free pair of neutral sodium and phosphorus atoms, positive sign corresponds to δ+ on P, lowest electronic state obtained
functional: scalar-relativistic r²SCAN
dipole moment (0.1 Å apart): 2.95 D
dipole moment (0.125 Å apart): 2.35 D
dipole moment (0.15 Å apart): 1.91 D
dipole moment (0.2 Å apart): 3.25 D
dipole moment (0.25 Å apart): 3.35 D
dipole moment (0.3 Å apart): 3.29 D

gaseous SbOBr, name: bromooxoantimony
functional: ωB97M-V without VV10//ωB97X-D3(BJ)
dipole moment: 3.76 D

gaseous Ru(C2Me2)(CO)4, C2Me2: 2-butyne
functional: PBE0-D3(BJ)
dipole moment: 2.30 D
HOMO energy: -6.57 eV
calculated HOMO-LUMO gap: 5.39 eV
zero-point energy: 313.5 kJ/mol
standard entropy at 298 K: 520 J/(mol K)
harmonic wavenumber of the strongest infrared band: 2119 cm-1

free pair of neutral rubidium and rhodium atoms, positive sign corresponds to δ+ on Rh, lowest electronic state obtained
functional: scalar-relativistic r²SCAN
dipole moment (0.3 Å apart): -2.66 D
dipole moment (0.35 Å apart): 4.76 D
dipole moment (0.4 Å apart): -0.31 D
dipole moment (0.45 Å apart): 0.24 D
dipole moment (0.5 Å apart): -0.05 D
dipole moment (0.6 Å apart): 0.71 D

free pair of neutral carbon and bismuth atoms, positive sign corresponds to δ+ on Bi, lowest electronic state obtained
functional: scalar-relativistic r²SCAN
dipole moment (0.5 Å apart): 3.63 D
dipole moment (0.6 Å apart): 3.89 D
dipole moment (0.7 Å apart): 4.08 D
dipole moment (0.8 Å apart): -1.97 D
dipole moment (0.9 Å apart): -2.29 D
dipole moment (1 Å apart): -0.89 D

free pair of neutral boron and vanadium atoms, positive sign corresponds to δ+ on V, lowest electronic state obtained
functional: scalar-relativistic r²SCAN
dipole moment (0.1 Å apart): 1.85 D
dipole moment (0.125 Å apart): 3.20 D
dipole moment (0.15 Å apart): 3.15 D
dipole moment (0.2 Å apart): 2.90 D
dipole moment (0.25 Å apart): 2.61 D
dipole moment (0.3 Å apart): 2.34 D

gaseous TiCpH3
functional: PBE0-D3(BJ)
dipole moment: 1.97 D
HOMO energy: -7.79 eV
calculated HOMO-LUMO gap: 5.79 eV
zero-point energy: 269.8 kJ/mol
standard entropy at 298 K: 318 J/(mol K)
harmonic wavenumber of the strongest infrared band: 1691 cm-1

gaseous SeHMe
functional: PBE0-D3(BJ)
dipole moment: 1.36 D
HOMO energy: -6.49 eV
calculated HOMO-LUMO gap: 6.06 eV
zero-point energy: 117.0 kJ/mol
standard entropy at 298 K: 268 J/(mol K)
harmonic wavenumber of the strongest infrared band: 2428 cm-1

gaseous Mo(NtBu)2Cl2
functional: PBE0-D3(BJ)
dipole moment: 4.66 D
HOMO energy: -7.25 eV
calculated HOMO-LUMO gap: 5.03 eV
zero-point energy: 673.1 kJ/mol
standard entropy at 298 K: 565 J/(mol K)
harmonic wavenumber of the strongest infrared band: 1268 cm-1

gaseous Ca(C2H12B2N)2(dme) (C2H12B2N has SMILES [BH3-][N+]([BH3-])(C)C), from the crystal with space group P-1, 4 formula units per primitive cell
functional: rev-vdW-DF2
dipole moment: 5.93 D
mean Ca-O bond length: 2.448 Å
mean Ca-B bond length: 2.733 Å

gaseous Ti(SiBrF2)Br3
functional: ωB97X-D3(BJ)
dipole moment: 2.39 D

gaseous Ni2(C5H5)2(CO)2, from the crystal with space group P-1, 4 formula units per primitive cell, an ordered model of a disordered crystal
functional: rev-vdW-DF2
dipole moment: 1.42 D
mean Ni-C bond length: 2.047 Å
mean bridged Ni-Ni distance: 2.350 Å

gaseous Ba(OH), name: hydroxobarium
functional: ωB97M-V without VV10//ωB97X-D3(BJ)
dipole moment: 0.79 D

gaseous RuF5
functional: PBE0-D3(BJ)
dipole moment: 0.65 D
HOMO energy: -10.56 eV
calculated HOMO-LUMO gap: 4.54 eV
zero-point energy: 30.4 kJ/mol
standard entropy at 298 K: 356 J/(mol K)

gaseous Ni(CO)3(NMe3)
functional: PBE0-D3(BJ)
dipole moment: 4.50 D
HOMO energy: -6.45 eV
calculated HOMO-LUMO gap: 5.32 eV
zero-point energy: 386.8 kJ/mol
standard entropy at 298 K: 476 J/(mol K)
harmonic wavenumber of the strongest infrared band: 2091 cm-1

gaseous RuO2I2, name: diiododioxoruthenium
functional: ωB97M-V without VV10//ωB97X-D3(BJ)
dipole moment: 0.52 D

gaseous MoO2ClI, name: chloroiododioxomolybdenum
functional: ωB97M-V without VV10//ωB97X-D3(BJ)
dipole moment: 1.43 D

gaseous ZrCl3(OSiH3), name: trichloro(siloxo)zirconium
functional: ωB97M-V without VV10//ωB97X-D3(BJ)
dipole moment: 2.12 D

free pair of neutral copper and iridium atoms, positive sign corresponds to δ+ on Ir, lowest electronic state obtained
functional: scalar-relativistic r²SCAN
dipole moment (1.4 Å apart): 0.76 D
dipole moment (1.5 Å apart): 0.40 D
dipole moment (1.6 Å apart): 0.15 D
dipole moment (1.8 Å apart): -0.39 D
dipole moment (2 Å apart): -0.77 D
dipole moment (2.2 Å apart): -1.04 D

free pair of neutral selenium and rubidium atoms, positive sign corresponds to δ+ on Rb, lowest electronic state obtained
functional: scalar-relativistic r²SCAN
dipole moment (2.2 Å apart): 6.88 D
dipole moment (2.4 Å apart): 7.89 D

gaseous SiHI(CH3)2
functional: ωB97X-D3(BJ)
dipole moment: 2.36 D

gaseous WBr, name: tungsten monobromide
functional: ωB97M-V without VV10//ωB97X-D3(BJ)
dipole moment: 3.34 D

gaseous Mo(OOSi(OSiH3)3)(OH)Cl4
functional: ωB97X-D3(BJ)
dipole moment: 3.24 D

gaseous BH(PH3), name: hydrido(phosphine)boron
functional: ωB97M-V without VV10//ωB97X-D3(BJ)
dipole moment: 3.08 D